orthorhombic RbNa2 [Imma, no. 74] by DFT-PBEsol -> formation energy 0.03 eV per atom
Ta2MoOs [Fm-3m] by DFT-r2SCAN -> formation energy -0.45 eV per atom
HfTaC2 [R-3m] by DFT-r2SCAN -> formation energy -0.93 eV per atom
monoclinic PbBe2(PO4)2 [P2_1/c, no. 14] by r2SCAN+rVV10 -> formation energy -2.59 eV per atom
hexagonal PbF2 [P6_3mc, no. 186] by DFT-r2SCAN -> formation energy -2.51 eV per atom [experimental value: PbF2 (PbCl2 type, Pnma): formation enthalpy -666 kJ/mol]
monoclinic RbBaLaTi3O9 [Cm, no. 8] by DFT-r2SCAN -> formation energy -3.33 eV per atom
cubic LiCu2Zn [Fm-3m, no. 225] by DFT-PBEsol -> formation energy -0.09 eV per atom
monoclinic KNbB2O6 [Cc, no. 9] by r2SCAN+rVV10 -> formation energy -2.72 eV per atom
Ba2BiSnO6 [Fm-3m] by DFT-r2SCAN -> formation energy -2.20 eV per atom
orthorhombic BaN2 [Immm, no. 71] by DFT-r2SCAN -> formation energy -0.54 eV per atom [experimental value: BaN2 (C2/c): formation enthalpy -172 kJ/mol]
CaAl2O4 [P21/c] by DFT-r2SCAN -> formation energy -3.32 eV per atom [experimental value: formation enthalpy -2323 kJ/mol (298 K)]
vacancy-ordered double perovskite Cs2SnI6 by optB86b-vdW -> formation energy -0.96 eV per atom
cubic KClO4 [F-43m, no. 216] by r2SCAN+rVV10 -> formation energy -0.73 eV per atom [experimental value: KClO4 (orthorhombic, Pnma): formation enthalpy -433 kJ/mol]
La2RuH6 [Fm-3m] by DFT-r2SCAN -> formation energy -0.60 eV per atom
tetragonal RhZn2 [P4/mmm, no. 123] by DFT-r2SCAN -> formation energy -0.35 eV per atom
HfSbTe [P4/nmm] by DFT-r2SCAN -> formation energy -0.52 eV per atom
Bi4TeS2 [R-3m] by rev-vdW-DF2 -> formation energy -0.21 eV per atom
monoclinic ZnIBr [Cc, no. 9] by r2SCAN+rVV10 -> formation energy -0.83 eV per atom
orthorhombic InSeBr [Pmn2_1, no. 31] by r2SCAN+rVV10 -> formation energy -0.79 eV per atom
rhombohedral Al6PbSi4 [R-3c, no. 167] by DFT-r2SCAN -> formation energy 0.33 eV per atom
hexagonal LiRh6SiP3 [P-6m2, no. 187] by DFT-r2SCAN -> formation energy -0.85 eV per atom
rhombohedral ZnBe4Se5 [R3m, no. 160] by DFT-r2SCAN -> formation energy -0.89 eV per atom
TmTe2 [P4/nmm] by r2SCAN+rVV10 -> formation energy -1.28 eV per atom
orthorhombic GeF2 [Ama2, no. 40], no spin by DFT-r2SCAN -> formation energy -2.14 eV per atom [experimental value: GeF2 (P212121): formation enthalpy -157.35 kcal/mol (298 K)]